Formula & Case & Method & Remark & E$_{CBM}$ - E(0/2-) [eV] \\
\hline
interstitial O in amorphous InGaZnO4 of low density (5.24 g/cm³) & at a site where it rests at charge 0 as a peroxide ion, with O bonded to Ga at 1.93 Å, In at 2.28 Å, and O bonded to Zn at 1.96 Å, In at 2.22 Å & HSE06 & a learned potential made the glass; not checked against measurements, and a related check on crystals missed; the RPA puts such levels lower in energy; one site in one model & 0.87 \\